According to r2SCAN shifted to the HSE06 gap + spin-orbit coupling, KAgBiCl5 [C2/c] has a RI at 589 nm (15° from the c axis) of 2.00, a refractive index at 589 nm in a direction 32° from the a axis of 2.07 and an index of refraction for b-polarized light (589 nm) of 2.08.

According to DFT (r2SCAN), orthorhombic CaCuZn3 [Cmcm] has a density of states at the Fermi level of 0.36 per eV per atom.

At the hybrid DFT (HSE06) level, tetragonal LaRuAsO [P4/nmm] shows a theoretical band gap of 0.00 eV.

At the r2SCAN + spin-orbit coupling level, tetragonal FeAu3 [P4/mmm] shows an iron orbital moment m_orb for S ∥ c of 0.032 μB and a Fe orbital moment for magnetization along the a axis of 0.006 μB.

At the hybrid DFT (HSE06) level, K2Cd2PoO6 [C2/m] shows a theoretical band gap of 2.46 eV.

According to r2SCAN shifted to the HSE06 gap, triclinic Sr4PbPt4O11 [P-1] has a refractive index at 589 nm in a direction 44° from the a axis of 2.74, a refractive index at 589 nm in a direction 46° from the a axis of 2.75 and a RI at 589 nm (27° from the c axis) of 2.81.

According to DFT (r2SCAN), monoclinic Sr2Ca3Au2 [C2/m] has a number of 5d electrons per gold atom in filled states of 9.9 and an occupied Au 5d band centre relative to E_F of -4.80 eV.

At the DFT (r2SCAN) level, Ni3IrGa [P21/c] shows a ΔH_f of -0.17 eV atom⁻¹.

According to DFT (r2SCAN), monoclinic Nb8V2Mo [C2/m] has a density of states at the Fermi level of 1.06 per eV per atom.

At the r2SCAN shifted to the HSE06 gap level, monoclinic KHS2O7 [P2_1/c] shows a direct absorption onset at α = 1 μm⁻¹ of 8.57 eV, a theoretical absorption threshold measured from the band-gap energy of 1.00 eV, a direct absorption onset at α = 10 μm⁻¹ of 9.15 eV, a direct contribution to the absorption coefficient at 589 nm of 0.00 per μm and an ideal solar cell efficiency η (thickness L = 0.5 μm, direct absorption) of 0.0 %.

At the DFT (r2SCAN) level, monoclinic FeRh8Pt2 [C2/m] shows a density of states at the Fermi level of 1.17 per eV per atom.

According to r2SCAN+rVV10, Ti2Se9 [P-1] has a number of 3d electrons per titanium atom in filled states of 2.8, a band center ε_3d − E_VBM of occupied Ti states of -2.01 eV, a number of 4p electrons per selenium atom in filled states of 4.2 and a band center ε_4p − E_VBM of occupied Se states of -2.82 eV.